DFT results

At the r2SCAN+rVV10 level, As₉F (R3, #146) shows a crystallographic density D_x of 3.83 g/cm3, a formation energy ΔE_cp relative to the most competing phases of 77 meV/atom and a cohesive energy (E_coh) of 3.07 eV per atom.
At the r2SCAN+rVV10 level, Mn2HTeBr (C2) shows a crystallographic density D_x of 4.57 g/cm3, a formation energy ΔE_cp relative to the most competing phases of 175 meV/atom and a cohesive energy (E_coh) of 3.09 eV per atom.
According to r²SCAN, SrMgPF (C2/m, #12) has a crystallographic density D_x of 3.21 g/cm3, a formation energy ΔE_cp relative to the most competing phases of 58 meV/atom and a cohesive energy (E_coh) of 4.20 eV per atom.
At the r²SCAN level, Hf2VAu (P4/nmm) shows a crystallographic density D_x of 13.48 g/cm3, a formation energy ΔE_cp relative to the most competing phases of 22 meV/atom, a cohesive energy (E_coh) of 5.53 eV per atom and a DOS at E_F of 0.51 per eV per atom.
At the r²SCAN level, Cu₆Sn (P-3, #147) shows a crystallographic density D_x of 8.14 g/cm3, a formation energy ΔE_cp relative to the most competing phases of 27 meV/atom, a cohesive energy (E_coh) of 3.78 eV per atom and a DOS at E_F of 0.29 per eV per atom.
According to r²SCAN, Y₁₂MnCo₄Pb (Immm, #71) has a crystallographic density D_x of 5.67 g/cm3, a formation energy ΔE_cp relative to the most competing phases of 9 meV/atom, a cohesive energy (E_coh) of 4.31 eV per atom and a DOS at E_F of 0.57 per eV per atom.
According to r²SCAN, PdInF₅ (P2₁/c, #14) has a crystallographic density D_x of 5.35 g/cm3, a formation energy ΔE_cp relative to the most competing phases of 59 meV/atom and a cohesive energy (E_coh) of 3.70 eV per atom.
Experimentally, CsBO2 (cubic) has a density of 3.7 g/cm³ (approximate). According to r²SCAN, CsBO₂ (I4/mcm, #140) has a crystallographic density D_x of 3.51 g/cm3, a formation energy ΔE_cp relative to the most competing phases of 147 meV/atom and a cohesive energy (E_coh) of 5.42 eV per atom.
According to r²SCAN, MnZr2Se4 (C2/m) has a crystallographic density D_x of 5.89 g/cm3, a formation energy ΔE_cp relative to the most competing phases of 11 meV/atom, a cohesive energy (E_coh) of 4.92 eV per atom and a DOS at E_F of 0.30 per eV per atom.
At the r²SCAN level, Fe₂CuGe (P6₃/mcm, #193) shows a crystallographic density D_x of 8.32 g/cm3, a formation energy ΔE_cp relative to the most competing phases of 54 meV/atom, a cohesive energy (E_coh) of 4.27 eV per atom and a DOS at E_F of 0.49 per eV per atom.
According to r²SCAN, AlGe₃N₅ (P2₁, #4) has a crystallographic density D_x of 4.77 g/cm3, a formation energy ΔE_cp relative to the most competing phases of 45 meV/atom and a cohesive energy (E_coh) of 4.80 eV per atom.
At the r²SCAN level, LaPd₂O₄ (I4₁/a, #88) shows a crystallographic density D_x of 7.61 g/cm3, a formation energy ΔE_cp relative to the most competing phases of -33 meV/atom, a cohesive energy (E_coh) of 5.11 eV per atom and a DOS at E_F of 0.54 per eV per atom.
According to r²SCAN, Ca3MoO5 (C2/m) has a crystallographic density D_x of 3.96 g/cm3, a formation energy ΔE_cp relative to the most competing phases of 135 meV/atom and a cohesive energy (E_coh) of 5.67 eV per atom.
At the r²SCAN level, Ba₂Sr₂BeO₅ (C2/m, #12) shows a crystallographic density D_x of 5.45 g/cm3, a formation energy ΔE_cp relative to the most competing phases of 54 meV/atom and a cohesive energy (E_coh) of 5.43 eV per atom.
At the r²SCAN level, Li2CrNbV2O8 (C2/c) shows a crystallographic density D_x of 4.38 g/cm3, a formation energy ΔE_cp relative to the most competing phases of 32 meV/atom and a cohesive energy (E_coh) of 5.84 eV per atom.
Experimentally, MgSe (phase not stated) has a cohesive energy of 662 kJ/mol (heats of formation). Experimentally, MgSe (rock salt, Fm-3m) has a density of 4.21 g/cm³. At the r²SCAN level, rock-salt MgSe (NSP calculation) shows a crystallographic density D_x of 4.19 g/cm3 and a cohesive energy (E_coh) of 3.58 eV per atom.
At the r²SCAN level, Fe₂AlS₄ (R3m, #160) shows a crystallographic density D_x of 3.56 g/cm3, a formation energy ΔE_cp relative to the most competing phases of 34 meV/atom, a cohesive energy (E_coh) of 4.30 eV per atom and a DOS at E_F of 0.57 per eV per atom.
According to r2SCAN+rVV10, Cs₄SnTe₄ (I-42m, #121) has a crystallographic density D_x of 4.30 g/cm3, a formation energy ΔE_cp relative to the most competing phases of 25 meV/atom and a cohesive energy (E_coh) of 2.90 eV per atom.
At the r²SCAN level, CaW₂O₇ (P2₁/c, #14) (NSP calculation) shows a crystallographic density D_x of 6.67 g/cm3 and a cohesive energy (E_coh) of 6.36 eV per atom.
According to r²SCAN, ReCoCu₂AuGe (Pmma, #51) has a crystallographic density D_x of 12.96 g/cm3, a formation energy ΔE_cp relative to the most competing phases of 104 meV/atom, a cohesive energy (E_coh) of 4.51 eV per atom and a DOS at E_F of 0.46 per eV per atom.
At the r²SCAN level, SrLa₃SbSe₄ (Pnma, #62) shows a crystallographic density D_x of 5.56 g/cm3, a cohesive energy (E_coh) of 4.98 eV per atom and a DOS at E_F of 0.03 per eV per atom.
At the r2SCAN+rVV10 level, IrAsS₃ (P2₁/c, #14) shows a crystallographic density D_x of 5.82 g/cm3, a formation energy ΔE_cp relative to the most competing phases of 192 meV/atom and a cohesive energy (E_coh) of 4.22 eV per atom.
According to PBEsol, TiTa₃O₈ (Immm, #71) has a crystallographic density D_x of 8.72 g/cm3, a formation energy ΔE_cp relative to the most competing phases of 42 meV/atom and a DOS at E_F of 0.42 per eV per atom.
At the r²SCAN level, BiNbSbSe6 (P-1) shows a crystallographic density D_x of 6.04 g/cm3, a formation energy ΔE_cp relative to the most competing phases of 33 meV/atom and a cohesive energy (E_coh) of 3.45 eV per atom.